Calculated properties

rhombohedral Pt11TiS24 (R-3, #148); rev-vdW-DF2; average volume per atom 19 Å³ per atom
monoclinic BiAsTe3 (P21/m, #11), cobalt-on-arsenic substitution; the study of a defect (r2SCAN+rVV10, against HSE06's band edges); mid-gap defect formation energy in the most favourable chemical-potential limit 1.28 eV; formation energy of the defect on its preferred site (Fermi level at midgap, most favourable chemical potentials) 1.28 eV
rhombohedral ZnInGaO4 (R3m, #160); r2SCAN; theoretical density 6.40 g/cm3; decomposition energy (negative if stable) 22 meV/atom; cohesive energy per atom 4.46 eV per atom; vs experiment: ZnInGaO4 (amorphous): density = 5.9 g/cm³ (film, X-ray reflectivity)
orthorhombic USnTe4 (Cmc21, #36); r2SCAN+rVV10; theoretical density 6.98 g/cm3; decomposition energy (negative if stable) 35 meV/atom; cohesive energy per atom 3.85 eV per atom
rhombohedral LuBiTe3 (R3m, #160); r2SCAN+rVV10; average volume per atom 34 Å³ per atom
InTeS (P21/c); G₀W₀@r2SCAN; theoretical G0W0 band gap 1.28 eV
orthorhombic Pd4AuCd3 (Pmmm, #47); r2SCAN; G 45 GPa; Young's modulus (Y) 121 GPa
pyrochlore Gd2Ru2O7, interstitial lithium atom; r2SCAN (remark: may include the filling of a band); Li binding energy (one added atom) 1.16 eV; voltage for inserting one lithium atom 1.16 V
hexagonal Hf9W4Ni (P63/mmc, #194); r2SCAN; enthalpy of formation -0.1 eV per atom
monoclinic Sr3Ga2As4 (C2/c, #15), light: sun, lifetime: 1, gap: HSE06, bands: semilocal; AMSET (on r2SCAN's bands); electron mobility μ_n in the solar cell 70.1 cm2/V·s; hole mobility (μ_h) of the cell's absorber 77.6 cm2/V·s
orthorhombic CuNi3O6(100) slab (Cmmm, #65); RPBE; OH adsorption energy using the revised PBE functional of Hammer, Hansen and Nørskov 0.36 eV; OOH adsorption energy using the revised PBE functional of Hammer, Hansen and Nørskov 3.45 eV; E_ads(OH) − E_ads(OOH) (RPBE) -3.083 eV
TiS5 (Cmcm); r2SCAN+D4; theoretical density 2.82 g/cm3; decomposition energy (negative if stable) 105 meV/atom; Fermi-level density of states 0.00 per eV per atom
monoclinic Cd3Te2Se(010) slab (Cc, #9); the study of adsorption in HSE06+D4 (starting from r2SCAN+rVV10's structures) (remark: at this coverage); adsorption energy of hydrogen from HSE06 with the D4 dispersion correction 1.66 eV
orthorhombic ZnGa2GeN4(100) slab (Pmn21, #31); r2SCAN; specific surface energy 1.9 J m⁻²
orthorhombic CaGeO3 (Cmcm, #63), atoms: as cut; G₀W₀@r2SCAN; theoretical G0W0 band gap 5.34 eV
triclinic Ag16Hg7RhGe8O32 (P1, #1); r2SCAN; enthalpy of formation -0.8 eV per atom
Al17O21N3 (P1); HSE06; theoretical band gap E_g 5.9 eV
hexagonal ScS (P63/mmc, #194); PBEsol; theoretical density 3.73 g/cm3; decomposition energy (negative if stable) -70 meV/atom; Fermi-level density of states 0.38 per eV per atom; vs experiment: ScS (Fm-3m): density = 3.59 g/cm³ (pycnometry)
pirquitasite (Ag2ZnSnS4) (I-4, #82); DD-RSH-CAM with spin-orbit coupling; theoretical band gap E_g 2.1 eV
tetragonal Na2ZnCl2F2 (I4/mmm, #139); r2SCAN+rVV10; average volume per atom 16 Å³ per atom
rhombohedral Ho6WO12(0001) slab (R-3, #148); r2SCAN (remark: 4f levels left out); semi-local DFT electron affinity (EA) 3.01 eV; ionization energy (IE) calculated with a semilocal XC functional 6.39 eV
Sr2CaWO6 (P21/c); r2SCAN; G 65 GPa; Young's modulus (Y) 167 GPa
orthorhombic Ag2S (P212121, #19); r2SCAN; magnetic moment per atom 0.0 μ_B/atom
NbNi2Ir (Pmmn); r2SCAN; G 101 GPa; Young's modulus (Y) 269 GPa
triclinic Ge8TeSe7 (P-1, #2); r2SCAN+D4; average volume per atom 25 Å³ per atom
tetragonal Ni6GaTe2 (I-4m2, #119); r2SCAN; bulk modulus K 125 GPa
tetragonal ZrTiN2 (P4/mmm, #123); r2SCAN; G 172 GPa; Young's modulus (Y) 427 GPa
orthorhombic Cs5P2I2 (Cmce, #64); r2SCAN+rVV10 (remark: the magnetic order is undecided); maximum magnetic moment on an individual atom 0.14 Bohr magnetons; net magnetization 0.03 T
Tb2Mg (I4/mmm); r2SCAN+rVV10 (remark: 4f moments left out); maximum magnetic moment on an individual atom 0.20 Bohr magnetons; net magnetization 0.10 T; magnitude of the spin polarization at the Fermi level 13 %
zinc-blende MgS; r2SCAN; self-trapped hole (STH) level above E_v 0.95 eV; stabilisation energy of the self-trapped hole relative to the delocalised hole 0.22 eV
monoclinic CaMgF4 (C2/c, #15); HSE06; theoretical band gap E_g 9.3 eV
orthorhombic SrCd3O4 (Cmmm, #65); r2SCAN+rVV10; theoretical density 7.36 g/cm3; decomposition energy (negative if stable) 21 meV/atom; cohesive energy per atom 3.87 eV per atom